DFT results

We ran rev-vdW-DF2 on CH3NCH2(a) → CH3NCH(a) + H(a) on RhAl(110)-Al/Rh (remark: this method missed its lab check) and found that its forward activation barrier from the adsorbed reactant is 0.24 eV and its apparent activation energy relative to the gas-phase reactant is -1.09 eV. When gaseous Ge(O)H2 (name: dihydridooxogermanium) is calculated with ωB97M-V//ωB97X-D3(BJ), the Ge 4p weight in the excess-electron MO of the relaxed anion is 45 %, the O 2p weight in the excess-electron MO of the relaxed anion is 27 %, the Ge 4s weight in the excess-electron MO of the relaxed anion is 12 %, the H 1s weight in the excess-electron MO of the relaxed anion is 11 %, the fraction of the excess-electron orbital not spanned by the occupied free-atom shells at the anion equilibrium geometry is 5 % and the r_rms (added-electron orbital, anion at its optimized geometry) is 1.9 angstrom. We ran RPBE + defect scattering theory on Al vacancy in Al2Lu (Fd-3m) (remark: not checked against measurements) and found that its dρ_0/dc (c → 0) is 23.3 μΩ cm per at.%. When a pair of neutral B and Sr atoms in vacuum (lowest state found, E(AB) − E(A) − E(B)) is calculated with scalar-relativistic CCSD(T) (remark: not checked against measurements), the interatomic potential energy U(r) at r = 1.5 Å is 6.873 eV, the interatomic potential energy U(r) at r = 1.6 Å is 5.012 eV, the interatomic potential energy U(r) at r = 1.8 Å is 2.557 eV, the interatomic potential energy U(r) at r = 2 Å is 0.786 eV and the interatomic potential energy U(r) at r = 2.2 Å is -0.109 eV.